Calculated properties

r²SCAN gives a Ga atom (neighbours O at 1.87, 1.87 and 1.87 Å; H at 1.53 Å; nearest metal Zn at 3.02 Å; 1.53 Å from the defect) at an O vacancy with one H 4.6 Å away (charge +1; as H on metal; the missing O was bonded to 1 In and 3 Zn; the metals nearest to the vacant site are Zn at 1.9 Å, Zn at 2.3 Å, In at 2.6 Å, Zn at 2.9 Å and Ga at 3.2 Å) in a-InGaZnO4 obtained at a quenching rate of 270 K ps⁻¹ (remark: not checked against measurements; a learned potential made the glass; includes a lasting rearrangement of the glass; without the cell's charged background, about 0.2 eV higher per unit of positive charge; with the core hole its sign may differ) an initial-state contribution to the Ga 1s binding energy shift from the average over Ga atoms in the defect-free film of -0.63 eV and an initial-state Ga 1s core-level binding energy shift relative to the same atom in the defect-free structure of -1.00 eV.

RPBE//rev-vdW-DF2 predicts that SiCl4 adsorbed on Si-terminated IrSi(011) (axes b < a < c) precovered with 19.1 Ir per nm² (1.57 nm² cell) (remark: the same calculation in rev-vdW-DF2 missed its lab check on clean surfaces; the surface itself rearranges; it binds differently on the clean surface) has a ΔE_ads relative to the clean surface (positive = weaker adsorption) of 0.00 eV.

HISS predicts that a H interstitial paired with Mg on the Al site in wurtzite AlN (spin state with total moment 0 μB for defect charge 0 and 1 μB for defect charge -1, metastable form of the defect at charge -1) (remark: one charge is never the lowest (negative U); such values missed their lab check) has a ΔE_rel at q = 0, initial geometry q = -1 of 4.19 eV.

HSE06//r2SCAN+rVV10 predicts that the reaction OH(surface) + 1/2 Br2(g) → Br(surface) + 1/2 O2(g) + 1/2 H2(g) on hydroxylated monoclinic ZrO2(001), with 7.5 bridging OH per nm², after replacing 3.7 OH per nm² by Br (1.07 nm² cell) (remark: not checked against measurements) has an average reaction energy from zero to this coverage of 2.07 eV.